Calculated properties

According to PBEsol with spin–orbit coupling, rhombohedral Sc2AsTe (R-3m, rhombohedral) has a temperature coefficient of resistivity at 300 K of 0.37 % per K, an electrical resistivity at 77 K of 3.0 uOhm cm, an electrical resistivity ρ at 300 K of a 8 nm wire oriented along the most favourable of the three axes of 35 uOhm cm, an electronic mean free path λ at T = 300 K weighted by contribution to the current of 8.1 nm, a Drude scattering time τ at 300 K of 15 fs and an electronic heat conductivity λ_e at 300 K by the Wiedemann–Franz–Lorenz law of 33 W m-1 K-1.